compound & space group & method & calculated band gap E$_{g}$ [eV] \\
\hline
Mo$_{3}$N$_{2}$ & R-3m, No. 166 & HSE06 & 0.00 \\
MgCd$_{3}$Se$_{4}$ & I-42m, No. 121 & HSE06 & 2.04 \\
Sc$_{4}$TiN$_{4}$ & R-3m, No. 166 & HSE06 & 0.00 \\
K$_{2}$NaGaP$_{2}$ & Ibam, No. 72 & HSE06 & 2.12 \\